Simulation summary

Calculations on Ag₄In₂SbAsSe₈ (space group Cm, No. 8) with r2SCANh (remark: doubtful: it includes the strain energy of another functional's geometry) yield a ΔH_mix relative to Ag₂InSbSe₄ (Aem2) and Ag₂InAsSe₄ (Aem2) of 1.313 meV/atom.